h-boron nitride in P6_3/mmc, No. 194 was studied in r2SCAN+rVV10, where its density equals 2.33 g/cm³, its energy above competing phases equals -1229 meV/atom and its cohesive energy equals 6.96 eV/atom. In the lab, it shows a density of 2.25 g/cm³ (layered, graphite-like) and a cohesive energy of 6.6 eV per atom (hexagonal).
Zn2P2S6 (zinc hexathiohypodiphosphate) in C2/c, No. 15 was studied in r2SCAN+rVV10, where its volume equals 22.1 Å³/atom.
Within HSE06, RuC53 in F-43m is found to have a volume of 5.8 Å³/atom.
an Al5Ge(110) slab in Cmmm, No. 65 was studied in r2SCAN, where its surface energy equals 0.83 J/m2.
MoIrPt7 in Fmm2 was studied in r2SCAN, where its energy of formation equals -0.18 eV/atom.
Within r2SCAN+rVV10, a double perovskite tricalcium tungstate(001) slab (remark: from the mean of two faces 1.0 eV apart; about 0.8 eV more on a face of like energy) is found to have a semilocal ionisation energy of 5.85 eV and a semilocal electron affinity of 2.22 eV.
Within r2SCAN, a LiRe2Al(331) slab in F-43m, No. 216 is found to have a surface energy of 2.44 J/m2.
Within r2SCAN+rVV10, Tl3CrSe3 in P2_1/m, No. 11 is found to have a net moment of 0.00 μB/atom.
Pt2GaGeSe8 in P2/m, No. 10 was studied in r2SCAN, where its bulk modulus equals 42 GPa.
Sc10Zr2Co4N in P-1 (no spin) was studied in r2SCAN, where its energy of formation equals -0.36 eV/atom.
Ca2Cd15Al2Si6O32 in P-1 was studied in r2SCAN, where its bulk modulus equals 76 GPa.
AgCuBeSiTe4 in I-4, No. 82 was studied in HSE06, where its calculated band gap equals 1.75 eV.
Hf2Zr2TiC3N2 in C2/m, No. 12 was studied in r2SCAN, where its volume equals 11.9 Å³/atom.
a W3Mo2O15(010) slab in Cc, No. 9 was studied in r2SCAN+rVV10, where its semilocal electron affinity equals 6.26 eV and its semilocal ionisation energy equals 8.92 eV.
Within r2SCAN, a λ-tantalum(V) oxide(110) slab in Pbam, No. 55 is found to have an adsorption energy of whole H2 in r2SCAN of -0.16 eV.
Within r2SCAN, Mn3TiN4 in I-42m, No. 121 (remark: the magnetic order is undecided) is found to have a largest atomic moment of 3.33 μB, a magnetisation of 0.38 T, a size of the spin polarisation at Fermi level of 100 % and a lead of parallel spins over the best other order of -252 meV per magnetic atom.
Within r2SCAN, Fe10Pd17Al3 in Cmm2, No. 35 is found to have a bulk modulus of 172 GPa.
A neutral Zn vacancy in ZnAl2Se4 in I-4 (Zn-rich) was studied in r2SCAN+rVV10, where its defect formation energy equals 3.74 eV.
Within r2SCAN+rVV10, Ca2TiO4 in I4/mmm is found to have a density of 3.71 g/cm³, an energy above competing phases of 43 meV/atom and a cohesive energy of 6.37 eV/atom.
h-zirconium ruthenium phosphide in P-62m, No. 189 was studied in r2SCAN, where its energy of formation equals -1.20 eV/atom.
Within r2SCAN, Ag3Mg2AsO6 in C2/m, No. 12 is found to have a density of 6.24 g/cm³, an energy above competing phases of -31 meV/atom and a cohesive energy of 4.21 eV/atom.
The (010) surface of ScC (scandium monocarbide) in Pnma, No. 62 was studied in r2SCAN, where its work function equals 3.71 eV.
Within HSE06, La3CdAlS7 in P63 is found to have a calculated least direct gap of 3.37 eV and a calculated band gap with spin-orbit coupling of 3.26 eV.
PrRu2B2 in Fddd, No. 70 was studied in r2SCAN, where its energy of formation equals -0.57 eV/atom.